vdW-DF-cx predicts that olivine-type LiNiPO4 has an enthalpy of formation of -1.92 eV atom⁻¹.

GGA-PBE predicts that chalcopyrite MnGeP2 has a unit-cell parameter a of 5.543 Å and a cell length c of 10.584 Å.